| Crystal | System | Functional | Remark | Result |
|---|---|---|---|---|
| amorphous Al2O3 with 7.2 OH per nm² | diethylzinc adsorbed on a full inhibitor layer of aniline (bound by aniline + OH* → C6H6N* + H2O; 4.5 per nm²), 1.11 nm² cell, gas at 10 Pa | transition-state theory on rev-vdW-DF2//r²SCAN+rVV10 | not checked against measurements; one patch of a glass that a learned potential made; the slab has a lower form; with estimated vibrations | common logarithm of the fraction of sites occupied by the intact molecule at equilibrium at 250 °C, disregarding reactions -9.9 |
| wurtzite CoO(0001) with 5.7 bridging OH per nm² (a model of native cobalt oxide) | reaction O-H* + HfCl4 → O-HfCl3* + HCl at a full inhibitor layer of (dimethylamino)trimethylsilane (bound by SiMe3(NMe2) + H* → SiC3H9* + C2H7N; 2.8 per nm²), 1.40 nm² cell | rev-vdW-DF2//r²SCAN+rVV10 | not checked against measurements; other bonds change too; the inhibitors move aside, over an unknown barrier; this method nearly closes the oxide's gap | energy of the separated products relative to the separated reactants 0.04 eV |
| Cu (111), bare | TiI4 adsorbed on a full inhibitor layer of aniline (bound by aniline → C6H6N* + ½ H2; 5.4 per nm²), 1.48 nm² cell | optB88-vdW//r²SCAN+rVV10 | not checked against measurements | molecular ΔE_ads (negative for binding) -0.63 eV |
| bare cubic-phase TaN(100) with a distortion | reaction EtOH → OEt* + H* (by O-H scission, with the H going to the surface's N; EtOH = ethanol), 1.54 nm² cell | RPBE//r²SCAN+rVV10 | not checked against measurements; a structure isn't fully relaxed; its electronic state is in doubt; the ideal slab's distortion is peculiar to this cell | ΔE, separated reactants → adsorbed products -0.86 eV |
| amorphous HfO2 with 6.7 OH/nm² | reaction [C3H7O]* + HfCl4 → Cl* + [C3H7O]HfCl3 at a full inhibitor layer of isopropanol (bound by iPrOH + OH* → C3H7O* + H2O; 5.0 per nm²), 1.19 nm² cell, gas at 10 Pa | transition-state theory on ωB97M-V//r²SCAN+rVV10 | not checked against measurements; from a constrained structure, not a true saddle; one patch of a glass that a learned potential made; other bonds change too; the top may be a constrained point on the way into the layer; with estimated vibrations | log10 of the site-normalised net rate (s⁻¹) at 150 °C, parallel reactions not considered -5.2; log10 of the site-normalised net rate (s⁻¹) at 250 °C, parallel reactions not considered -4.4; log10 of the site-normalised net rate (s⁻¹) at 350 °C, parallel reactions not considered -3.8 |
| bare TiN(100) | reaction [C8H17S]* + Mo(CO)6 → [C8H17S]Mo(CO)5* + CO at a full inhibitor layer of 1-octanethiol (bound by OctSH → C8H17S* + ½ H2; 5.6 per nm²), less one molecule per cell,, 1.78 nm² cell, gas at 10 Pa | transition-state theory on optB88-vdW//r²SCAN+rVV10 | not checked against measurements; from a constrained structure, not a true saddle; its electronic state is in doubt; the final products' energy is unknown; the reference layer relaxed to a lower form; with estimated vibrations | log10 of the site-normalised net rate (s⁻¹) at 150 °C, parallel reactions not considered -34.4; log10 of the site-normalised net rate (s⁻¹) at 250 °C, parallel reactions not considered -28.2; log10 of the site-normalised net rate (s⁻¹) at 350 °C, parallel reactions not considered -24.0 |
| Si0.5Ge0.5(100), with OH on each dimer's Si and H on its Ge, on alternate sides of the row | reaction Ge-H* + Ru(EtCp)2 → Ge-Ru(EtCp)* + EtCpH (Ru(EtCp)2 = bis(ethylcyclopentadienyl)ruthenium) at a full inhibitor layer of (dimethylamino)trimethylsilane (bound by SiMe3(NMe2) + H* → SiC3H9* + C2H7N; 3.3 per nm²), 1.22 nm² cell | rev-vdW-DF2//r²SCAN+rVV10 | not checked against measurements; a structure isn't fully relaxed; from a constrained structure, not a true saddle; one random arrangement of the alloy | transition-state level, with the zero of energy at the separated reactants 6.02 eV; activation barrier relative to the adsorbed state 6.52 eV; change in transition-state energy on inhibition, inhibited minus uninhibited, most favourable site on each surface 5.03 eV |
| Ta (110), bare | reaction SiMe3(NMe2) → C5H14NSi* + H* (by C-H scission; SiMe3(NMe2) = (dimethylamino)trimethylsilane), 1.23 nm² cell | rev-vdW-DF2//r²SCAN+rVV10 | not checked against measurements | ΔE, separated reactants → adsorbed products, annealed surface -2.35 eV |